Simulation summary

formula & case & functional & remark & polar displacement ratio u$_{mid}$/u$_{bulk}$ (mid-film component along u$_{bulk}$) [%] & magnitude of the cation off-centring relative to the anions, parallel to the surface, at the centre of the film [angstrom] & absolute out-of-plane polar displacement of the cations with respect to the anions at mid-film [angstrom] \\
\hline
freestanding polar orthorhombic (Pmn2_1) HfO$_{2}$ (010) slab with 6 cation layers & indexed with a = 3.4 Å, b = 5.1 Å, c = 3.8 Å, coverage of 2 H$_{2}$O per 26 Å² on each surface & r²SCAN+rVV10 & not checked against measurements & 100 & 0.313 & 0.000 \\